compound & symmetry & functional & theoretical onset above band gap [eV] & onset of direct absorption at 10 per μm [eV] & direct absorption at 589 nm [per μm] & efficiency of an ideal solar cell 0.5 μm thick by direct absorption [%] \\
\hline
FeNi$_2$O$_{24}$P$_6$V$_3$ & P1 & r2SCAN+U shifted to the HSE06 gap & 0.00 & 1.74 & 0.61 & 17.2 \\
Mn2Hf3S8 & C2/m & r2SCAN shifted to the HSE06 gap & 0.49 & 2.60 & 1.1 & 16.0 \\